DFT results

Within DFT (r2SCAN), YRuPdGe2 (I-4m2) is found to have a ρλ along the worst axis of 21.1 ×10⁻¹⁶ Ω m². Within DFT (r2SCAN), Mg4InSn (P4/mmm) is found to have a heat of formation of -0.16 eV atom⁻¹. La2Ga3Ge (Pmm2) was studied in DFT (r2SCAN), where its average La Bader charge equals 1.42 e, its average Ga Bader charge equals -0.60 e and its average Ge Bader charge equals -1.04 e. Within DFT (r2SCAN), CaSnGe (P3m1) is found to have an ε″ (interband, 0.5 eV) of 0.63, an ε″ (interband, 0.75 eV) of 5.0, an ε″ (interband, 1 eV) of 6.9, an ε″ (interband, 1.25 eV) of 9.8, an ε″ (interband, 1.5 eV) of 8.9 and an ε″ (interband, 2 eV) of 14. Within r2SCAN+rVV10, AuSnBi2 (P4/nmm) is found to have a plasma frequency of 6.03 eV, an rms band velocity at the Fermi level of 9.45 ×10⁵ m/s, a product of resistivity and mean free path of 13.8 ×10⁻¹⁶ Ω m², a minimum plasma energy ħω_p of 3.11 eV, a maximum plasma energy ħω_p of 7.05 eV and a figure of merit ρλ along the optimal transport axis of 10.5 ×10⁻¹⁶ Ω m². Within DFT (r2SCAN), CaAu3Zn2 (Cmcm) is found to have a shortest Au–Zn distance of 2.55 angstrom and a shortest Ca–Au distance of 3.17 angstrom. Gd3YO6 (R-3) was studied in DFT (r2SCAN), where its bulk modulus divided by modulus of rigidity equals 2.42, its longitudinal wave velocity equals 5.62 km/s, its transverse wave speed cT equals 2.90 km/s, its average acoustic velocity equals 3.25 km/s, its θ_Debye equals 387 K and its minimum phonon thermal conductivity equals 1.0 W m-1 K-1. ZrNb3Al2C2 (P3m1) was studied in DFT (r2SCAN), where its atomic volume equals 15.2 Å³ per atom.